Simulation summary

With transition-state theory on optB88-vdW//r2SCAN+rVV10 (no better than guessing on published processes), we obtain for the initial uptake of bis(acetylacetonato)dicarbonylruthenium after the inhibitor (dimethylamino)trimethylsilane (100 Pa; a layer with a one-molecule gap in each cell wherever it stays, which leaves SiOCH with none) on clean Ru(0001) vs. SiOCH modelled as methylated a-SiO2 with 2.8 Si-CH3/nm² and 1.4 OH/nm² (precursor gas at 10 Pa) (remark: r2SCAN+rVV10 missed its lab check on sticking probabilities; first steps on ideal surfaces, not a film's selectivity; one patch of a glass that a learned potential made; the slab may have a lower form; this approach missed its lab check on selectivity; uptake on Ru(0001) may be too high) a log10 of the ratio of the uptake rate on Ru(0001) to that on SiOCH at 250 °C of 7.9 and a log10 of the ratio of the uptake rate on Ru(0001) to that on SiOCH at 350 °C of 7.4.